DFT results

compound & method & result \\
\hline
P42/mnm MoO2(001) on P3121 GaAsO4(01-12) & r2SCAN+rVV10 & dipole-induced potential shift at the interface -1.52 eV \\
Co$_{2}$Al$_{9}$(101) (P2$_{1}$/c) deposited on ZrO$_{2}$(101) (P4$_{2}$/nmc) & r2SCAN+rVV10 & dipole-induced potential shift at the interface 0.12 eV \\
La$_{2}$Hf$_{2}$O$_{7}$(110) (Fd-3m) deposited on Sb$_{2}$TeSe$_{2}$(0001) (R3m) & r2SCAN+rVV10 & dipole-induced potential shift at the interface 0.01 eV \\
SrSnO$_{3}$(001) (Pnma) deposited on BP(110) (F-43m) & r2SCAN+rVV10 & dipole-induced potential shift at the interface -1.82 eV \\
ZnGeAs$_{2}$(100) (I-42d) deposited on ZnSnP$_{2}$(100) (I-42d), coincidence cell 2 & r2SCAN+rVV10 & dipole-induced energy shift at the interface 0.33 eV \\
CdSe(10-10) (P6$_{3}$mc) deposited on MgB$_{4}$(100) (Pnma) & r2SCAN+rVV10 & dipole-induced potential shift at the interface 1.29 eV \\
Bi$_{2}$O$_{2}$Te(101) (I4/mmm) deposited on InSe(0001) (P-6m2) & r2SCAN+rVV10 & dipole-induced potential shift at the interface -0.29 eV \\
SnWO$_{4}$(010) (Pnna) deposited on RhF$_{3}$(01-12) (R-3c) & r2SCAN+rVV10 & dipole-induced potential shift at the interface -3.28 eV \\
AlInAs$_{2}$(001) (P-4m2) [zincblende (100)] deposited on InP(100) (F-43m), coincidence cell 2 & r2SCAN+rVV10 & dipole-induced energy shift at the interface 0.19 eV \\
2D heterostructure PbI$_{2}$/ZrSe$_{3}$ & r2SCAN+rVV10 & interface dipole (ID) -0.016 eV \\
Sb$_{2}$TeSe$_{2}$(0001) (R3m) deposited on SrMoO$_{4}$(101) (I4$_{1}$/a) & r2SCAN+rVV10 & dipole-induced potential shift at the interface 0.32 eV \\
C(111) (Fd-3m) deposited on MgTe(10-10) (P6$_{3}$mc) & r2SCAN+rVV10 & dipole-induced potential shift at the interface -0.41 eV \\
AuSn(0001) (P6$_{3}$/mmc) deposited on AlSb(111)B (F-43m) & r2SCAN+rVV10 & dipole-induced potential shift at the interface 0.07 eV \\
TaAs(001) (I4$_{1}$md) deposited on As$_{2}$O$_{5}$(100) (P2$_{1}$2$_{1}$2$_{1}$) & r2SCAN+rVV10 & dipole-induced potential shift at the interface -0.98 eV \\
C2/c ZnSiO3(100) on R-3 ZnTiO3(0001) & r2SCAN+rVV10 & dipole-induced potential shift at the interface -0.43 eV \\
MoP(10-11) (P-6m2) deposited on B(10-11) (R-3m) & r2SCAN+rVV10 & dipole-induced potential shift at the interface -0.55 eV \\
Ni$_{3}$Sn$_{4}$(100) (C2/m) deposited on LaBO$_{3}$(100) (Pnma) & r2SCAN+rVV10 & dipole-induced potential shift at the interface 1.12 eV \\
SnSb2Te4 on PbI2 & r2SCAN+rVV10 & interface dipole (ID) 0.05 eV \\
CuAl(11-2) (C2/m) deposited on SiO$_{2}$(100) (I-42d) & r2SCAN+rVV10 & dipole-induced potential shift at the interface -0.65 eV \\
2D heterostructure PbBi$_{2}$Te$_{4}$/GaTe & r2SCAN+rVV10 & interface dipole (ID) 0.09 eV \\
R-3m CaGa2As2(20-25) on R3m InSe(0001) & r2SCAN+rVV10 & dipole-induced potential shift at the interface -0.87 eV \\
GeO$_{2}$(100) (P4$_{2}$/mnm) deposited on Cu$_{2}$O(110) (Pn-3m) & r2SCAN+rVV10 & dipole-induced potential shift at the interface 1.25 eV \\
2D heterostructure HfS$_{3}$/SnS$_{2}$ & r2SCAN+rVV10 & interface dipole (ID) -0.072 eV \\
AlAsO$_{4}$(0001) (P3$_{1}$21) deposited on Sr$_{3}$V$_{2}$O$_{8}$(0001) (R-3m) & r2SCAN+rVV10 & dipole-induced potential shift at the interface 2.82 eV \\